formula & space group & functional & result \\
\hline
TiRhP & Pnma & r2SCAN meta-GGA & rms group velocity of electrons at the Fermi energy 2.30 10⁵ m/s \\
MgGa$_2$ & P6$_3$/mmc & r2SCAN meta-GGA & rms group velocity of electrons at the Fermi energy 8.71 10⁵ m/s; ω$_p$,mid/ω$_p$,min 1.2 \\
Zn4HgNa & P-6m2 & r2SCAN meta-GGA & rms group velocity of electrons at the Fermi energy 10.21 10⁵ m/s \\
SrCu$_2$P$_2$ & I4/mmm & r2SCAN meta-GGA & rms group velocity of electrons at the Fermi energy 4.38 10⁵ m/s; ω$_p$,mid/ω$_p$,min 1.0 \\
Mn3SbN & P-4m2 & r2SCAN meta-GGA & rms group velocity of electrons at the Fermi energy 4.20 10⁵ m/s; majority-spin plasma frequency squared minus minority-spin plasma frequency squared 0.0 eV² \\
Ni4Ge3P9 & R3 & r2SCAN meta-GGA & rms group velocity of electrons at the Fermi energy 2.43 10⁵ m/s \\
BaAg$_2$Bi$_2$ & I4/mmm & r2SCAN meta-GGA & rms group velocity of electrons at the Fermi energy 6.98 10⁵ m/s; ω$_p$,mid/ω$_p$,min 2.5 \\
NbPtGe & Pnma & r2SCAN meta-GGA & rms group velocity of electrons at the Fermi energy 2.85 10⁵ m/s; plasma frequency anisotropy ω$_p$,max/ω$_p$,min 1.10 \\
NbFe$_2$Ir$_5$ & I4/mmm & r2SCAN meta-GGA & rms group velocity of electrons at the Fermi energy 3.09 10⁵ m/s \\
Hf3Se2Br6 & P2/m & r2SCAN meta-GGA & rms group velocity of electrons at the Fermi energy 3.98 10⁵ m/s; ratio of the largest to the intermediate plasma frequency (r2SCAN) 7.6 \\
Y$_7$Pt$_3$ & P6$_3$mc & r2SCAN meta-GGA & rms group velocity of electrons at the Fermi energy 1.21 10⁵ m/s \\
La$_3$Ru$_2$CuI & R3m & r2SCAN meta-GGA & rms group velocity of electrons at the Fermi energy 2.55 10⁵ m/s; ω$_p$,mid/ω$_p$,min 2.5 \\
CaPaP$_2$ & R$\bar{3}$m & r2SCAN meta-GGA & rms group velocity of electrons at the Fermi energy 1.80 10⁵ m/s \\
millerite (NiS) & R3m & r2SCAN meta-GGA & rms group velocity of electrons at the Fermi energy 3.52 10⁵ m/s; ω$_p$,mid/ω$_p$,min 1.0 \\
NiBi6Br & Cm & r2SCAN+rVV10 & rms group velocity of electrons at the Fermi energy 4.53 10⁵ m/s; minimum plasma energy ħω_p over all directions 0.89 eV; bulk resistivity times mean free path, ρ$_{0λ}$ 47.6 10⁻¹⁶ Ω m²; resistivity × electron MFP, best axis 18.7 10⁻¹⁶ Ω m²; product of bulk resistivity and mean free path along the least favourable axis 244.3 10⁻¹⁶ Ω m²; largest intraband plasma frequency 3.56 eV \\
ZrNiAl & P$\bar{6}$2m & r2SCAN meta-GGA & rms group velocity of electrons at the Fermi energy 3.94 10⁵ m/s; plasma frequency anisotropy ω$_p$,max/ω$_p$,min 4.16 \\
NiAs-type NiBi & P63/mmc & r2SCAN meta-GGA & rms group velocity of electrons at the Fermi energy 6.91 10⁵ m/s; ω$_p$,mid/ω$_p$,min 1.2 \\
Ni$_{11}$P$_4$ & P1 & r2SCAN meta-GGA & rms group velocity of electrons at the Fermi energy 2.33 10⁵ m/s \\
BiNi$_3$S$_3$ & C2 & r2SCAN meta-GGA & rms group velocity of electrons at the Fermi energy 2.35 10⁵ m/s; ω$_p$,mid/ω$_p$,min 1.7 \\
ScFe$_2$Ir$_5$ & I4/mmm & r2SCAN meta-GGA & rms group velocity of electrons at the Fermi energy 2.54 10⁵ m/s \\
TaNiPt$_2$ & P2$_1$ & r2SCAN meta-GGA & rms group velocity of electrons at the Fermi energy 2.97 10⁵ m/s \\
ZrIn$_2$ & I4$_1$/amd & r2SCAN meta-GGA & rms group velocity of electrons at the Fermi energy 5.78 10⁵ m/s; ω$_p$,mid/ω$_p$,min 1.1 \\
ScFePtGa$_7$ & I4mm & r2SCAN meta-GGA & rms group velocity of electrons at the Fermi energy 4.07 10⁵ m/s \\
CaMg$_2$NiIn$_2$ & Cmcm & r2SCAN meta-GGA & rms group velocity of electrons at the Fermi energy 6.04 10⁵ m/s; plasma frequency anisotropy ω$_p$,max/ω$_p$,min 1.28 \\
antiperovskite Co$_3$SnN & - & r2SCAN meta-GGA & rms group velocity of electrons at the Fermi energy 2.71 10⁵ m/s; majority-spin plasma frequency squared minus minority-spin plasma frequency squared 3.2 eV² \\
YSc$_2$Zr$_2$Si$_3$ & Cmcm & r2SCAN meta-GGA & rms group velocity of electrons at the Fermi energy 2.36 10⁵ m/s \\
LuFe2Ge2 & I4/mmm & r2SCAN meta-GGA & rms group velocity of electrons at the Fermi energy 5.66 10⁵ m/s \\
Ti3P & I-4 & r2SCAN meta-GGA & rms group velocity of electrons at the Fermi energy 1.37 10⁵ m/s \\
SrSnP & P4/nmm & r2SCAN meta-GGA & rms group velocity of electrons at the Fermi energy 8.14 10⁵ m/s; r2SCAN plasma frequency anisotropy ω$_p$,max − ω$_p$,min 3.04 eV \\
ZrCuGa$_2$ & P4/mmm & r2SCAN meta-GGA & rms group velocity of electrons at the Fermi energy 6.88 10⁵ m/s \\
Fe$_3$PdN & Pm$\bar{3}$m & r2SCAN meta-GGA & rms group velocity of electrons at the Fermi energy 2.84 10⁵ m/s; majority-spin plasma frequency squared minus minority-spin plasma frequency squared -3.7 eV² \\
VRhGe & Pnma & r2SCAN meta-GGA & rms group velocity of electrons at the Fermi energy 1.73 10⁵ m/s \\